Computed values

Ti5GeSi2 (Ama2, #40); optB88-vdW; density of states within about 0.4 eV of the Fermi level: 0.721 states/eV per atom
NpAsS (P4/nmm, #129), H_i⁰, 24-atom cell; r2SCAN meta-GGA; density of states within about 0.4 eV of the Fermi level: 0.629 states/eV per atom; spin polarisation near the Fermi level: 67.15 %; net spin moment of the cell: 28.08 μB; largest spin moment on one atom: 3.640 μB
Ni6Zn2C (P4/mmm); DFT (PBEsol); density of states within about 0.4 eV of the Fermi level: 0.619 states/eV per atom
CaRhZn (C2/m); rev-vdW-DF2; density of states within about 0.4 eV of the Fermi level: 0.601 states/eV per atom
gamma'-MoC (P63/mmc), In substituting for Mo (site 1 of 2), 1 in 16; DFT (PBEsol); density of states within about 0.4 eV of the Fermi level: 0.427 states/eV per atom
Hf2GeAs3 (P-4m2, #115); OFR2; density of states within about 0.4 eV of the Fermi level: 0.313 states/eV per atom
Mg4IrPtAl2 (P-6m2, #187), Ag_Pt, 1 in 4; OFR2; density of states within about 0.4 eV of the Fermi level: 0.404 states/eV per atom
LaPtIn3 (I4mm, #107), Sn_In (9-fold site), 1 in 15; DFT (PBEsol); density of states within about 0.4 eV of the Fermi level: 0.465 states/eV per atom
CaYNi2As2 (P-3m1); DFT-LDA; density of states within about 0.4 eV of the Fermi level: 0.551 states/eV per atom
RuCo2PtAl4 (R-3m, #166), Ru_Pt⁰, 32-atom cell; mBEEF; density of states within about 0.4 eV of the Fermi level: 0.246 states/eV per atom
Ti6O (C2/m, #12), Bi_Ti, 1 in 24; optB88-vdW; density of states within about 0.4 eV of the Fermi level: 1.019 states/eV per atom
V2MoIr (Fm-3m, #225), W_V, 1 in 16; BLYP; density of states within about 0.4 eV of the Fermi level: 1.251 states/eV per atom
TaWS4 (Pmmn, #59), vanadium incorporated on the tantalum sublattice, 1 in 4; r2SCAN+D3(BJ)-ATM; density of states within about 0.4 eV of the Fermi level: 0.410 states/eV per atom
BaZnGa (Pnma, #62); GAM; density of states within about 0.4 eV of the Fermi level: 0.668 states/eV per atom
LaScP (I4/mmm); r2SCAN+SOC; density of states within about 0.4 eV of the Fermi level: 1.111 states/eV per atom
La4SbTe7 (P-4m2), Se substituting for Te (site 2 of 5), 1 in 14; r2SCAN+SOC (remark: doubtful); density of states within about 0.4 eV of the Fermi level: 0.174 states/eV per atom
CaPtSn (P31m, #157), Zn_Sn, 1 in 9; HSE06 hybrid DFT; density of states within about 0.4 eV of the Fermi level: 0.354 states/eV per atom
BaPt2P2 (I4/mmm, #139); DFT-LDA; density of states within about 0.4 eV of the Fermi level: 0.442 states/eV per atom
ScIr2In (P4/mmm); r2SCAN+SOC; density of states within about 0.4 eV of the Fermi level: 0.223 states/eV per atom
ZrTa5Al2C4 (P-3m1, #164), vanadium incorporated on the tantalum sublattice (site 3 of 3), 1 in 20; optPBE-vdW; density of states within about 0.4 eV of the Fermi level: 0.302 states/eV per atom
ordered Zr0.5Ti1.5Mn (P4/mmm, #123); AM05; density of states within about 0.4 eV of the Fermi level: 1.233 states/eV per atom
CdIn4Sn4 (Cm, #8); OFR2; density of states within about 0.4 eV of the Fermi level: 0.488 states/eV per atom
Ni6AgS8 (R-3), Se substituting for S (next to 1 Ag and 3 Ni), 1 in 16; DFT (PBEsol); density of states within about 0.4 eV of the Fermi level: 0.573 states/eV per atom
RbCuFCl2 (I4/mcm, #140), O_F, 1 in 6; DFT (PBEsol); density of states within about 0.4 eV of the Fermi level: 0.308 states/eV per atom
Ge2Si5C (Cm, #8); HSE03; density of states within about 0.4 eV of the Fermi level: 0.034 states/eV per atom
BaMgAuZn (R3m, #160), Mg_Au⁰, 32-atom cell; r2SCAN+SOC; density of states within about 0.4 eV of the Fermi level: 0.574 states/eV per atom
BaIr2In9 (P6/mmm, #191), Co_Ir, 1 in 4; HSE06 hybrid DFT; density of states within about 0.4 eV of the Fermi level: 0.186 states/eV per atom
V3Mo2Ru (Cmmm); r2SCAN+D3(BJ)-ATM; density of states within about 0.4 eV of the Fermi level: 0.570 states/eV per atom
Ir2AuSi2 (I4/mmm, #139); r2SCAN+SOC; density of states within about 0.4 eV of the Fermi level: 0.197 states/eV per atom
tetragonal SrCuO2; GAM; density of states within about 0.4 eV of the Fermi level: 0.236 states/eV per atom
ZnIn7 (Fm-3m, #225), Mg_Zn, 1 in 4; MS1 (remark: doubtful); density of states within about 0.4 eV of the Fermi level: 0.513 states/eV per atom
Heusler TiCu2Al, Ag_Cu, 1 in 16; r2SCAN-L; density of states within about 0.4 eV of the Fermi level: 0.450 states/eV per atom